{"formula": "ordered AlAs0.5Sb0.5", "sg": "Pmc2_1", "case": "(010) surface, 14.4 Å thin film", "xc": "HISS", "calculated minimum direct energy gap [eV]": 1.538}
{"formula": "KFrCl2", "sg": "R-3m", "case": "(11-20) surface, 7.0 Å thin film", "xc": "HSE12s+SOC", "calculated minimum direct energy gap [eV]": 4.880}
{"formula": "Mg2Zn3Se2Te3", "sg": "R3m", "case": "(11-20) surface, 8.5 Å film", "xc": "HISS+SOC", "calculated minimum direct energy gap [eV]": 2.875}
{"formula": "AlMnSi", "sg": "I4mm", "xc": "hybrid DFT (HSE06)", "calculated minimum direct energy gap [eV]": 2.334}
{"formula": "RbHg2InTe4", "sg": "I222", "xc": "mTASK", "calculated minimum direct energy gap [eV]": 2.553}
{"formula": "CaMg2S3", "sg": "Immm", "case": "(010) surface, 13.5 Å film", "xc": "hybrid DFT (HSE06)", "calculated minimum direct energy gap [eV]": 4.152}
{"formula": "Sn2SrAs2", "sg": "R-3m", "xc": "HISS+SOC", "remark": "doubtful: the gap is so narrow that the bands may be crossed or inverted", "calculated minimum direct energy gap [eV]": 0.056}
{"formula": "scandium tantalate", "sg": "P2_1", "case": "(001) surface, 15.4 Å thin film", "xc": "DFT (r2SCAN)", "calculated minimum direct energy gap [eV]": 3.686}
{"formula": "calcium hexafluorotitanate", "case": "(001) slab, thickness ≈ 8 Å", "xc": "hybrid DFT (HSE06)", "calculated minimum direct energy gap [eV]": 7.039}
{"formula": "yttrium orthoaluminate", "case": "(010) slab, ≈11-Å-thick layer, indices in the ordered crystal's lattice basis", "xc": "hybrid DFT (HSE06)", "calculated minimum direct energy gap [eV]": 5.274}
{"formula": "ordered FrBr0.8I0.2", "sg": "Immm", "xc": "hybrid DFT (HSE06)", "calculated minimum direct energy gap [eV]": 4.476}
{"formula": "Pb2HgS3", "sg": "C2/m", "case": "(010) surface, 14.8 Å film", "xc": "HISS+SOC", "calculated minimum direct energy gap [eV]": 1.792}
{"formula": "Rb2PdH4", "sg": "P42/mnm", "case": "(100) surface, 8.7 Å film", "xc": "hybrid DFT (HSE06)", "calculated minimum direct energy gap [eV]": 4.043}
{"formula": "CuCsS", "sg": "Cmcm", "case": "(100) surface, 5.3 Å thin film", "xc": "hybrid DFT (HSE06)", "calculated minimum direct energy gap [eV]": 2.218}
{"formula": "aluminum phosphide", "sg": "P4_2/mnm", "xc": "HISS", "calculated minimum direct energy gap [eV]": 2.943, "measured": "AlP (F-43m): smallest direct gap 3.55 eV (300 K)"}
{"formula": "In2GaAs2Sb", "sg": "I-4m2", "case": "(100) surface, 4.3 Å film", "xc": "DFT (r2SCAN)", "calculated minimum direct energy gap [eV]": 0.863}
{"formula": "SnAg2Sc2S6", "sg": "C2/m", "case": "(010) surface, 5.6 Å thin film", "xc": "hybrid DFT (HSE06)", "calculated minimum direct energy gap [eV]": 2.083}
{"formula": "Ga3InBP5", "sg": "R3m", "case": "(11-20) surface, 5.7 Å thin film", "xc": "rev-vdW-DF2", "remark": "doubtful: the cells may differ in a second way, such as a distortion that only some of them made, so their differences needn't come from the stated change", "calculated minimum direct energy gap [eV]": 0.341}
{"formula": "Ga2SeS", "sg": "Pmn21", "xc": "GW (G0W0 from r²SCAN)", "calculated minimum direct energy gap [eV]": 2.560}
{"formula": "ordered Ga0.2Al0.8P0.2As0.8", "sg": "Imm2", "xc": "HSE12s+SOC", "calculated minimum direct energy gap [eV]": 2.159, "hole effective mass mh* harmonically averaged over directions [m_e]": 0.253}
{"formula": "ordered Cd0.2Zn0.8Se0.8Te0.2", "sg": "Imm2", "case": "(010) surface, 8.2 Å thin film", "xc": "hybrid DFT (HSE06)", "calculated minimum direct energy gap [eV]": 1.934}
{"formula": "B5P2AsSb2", "sg": "C2", "xc": "HISS", "calculated minimum direct energy gap [eV]": 2.759, "hole effective mass mh* harmonically averaged over directions [m_e]": 0.293}
{"formula": "HfAs", "sg": "Cmcm", "case": "(001) surface, 4.4 Å thin film", "xc": "HISS", "remark": "doubtful", "calculated minimum direct energy gap [eV]": 0.748}
{"formula": "GaIn2As3", "sg": "C222_1", "case": "(110) surface, 17.0 Å thin film", "xc": "hybrid DFT (HSE06)", "calculated minimum direct energy gap [eV]": 1.361}